Formula & Symmetry & System & Theory & Electron work function [eV] \\
\hline
ordered Ta₂Ge₀.₅Si₀.₅ & - & (101)-oriented slab, roughly 8 angstroms thick & DFT-PBEsol & 4.14 \\
Hf2Pt3 & I4/mmm & (001) surface, 21.8 Å film & N12 & 4.80 \\
Y₅Sc₄Rh₄(101) slab & I4/m & 3.9-Å-thick slab & hybrid DFT (HSE06) & 2.93 \\
Pt₄Ag₅(100) slab & I4/mmm & 8.5-Å-thick slab & DFT-PBEsol & 4.74 \\
Sc4SbTe3 & I4/mmm & (100) surface, 5.8 Å film & hybrid DFT (HSE06) & 3.56 \\
In4GaTe5 & Immm & (010) surface, 12.3 Å film & vdW-DF-cx & 4.49 \\
La₂YRhPd₂Sn₃(010) slab & Amm2 & 19.6-Å-thick slab & r2SCAN+SOC & 2.62 \\
AuAsTe & - & (010) film, about 8 Å thick (on the ordered crystal's own axes), with P for the outermost As & DFT (r2SCAN) & 4.88 \\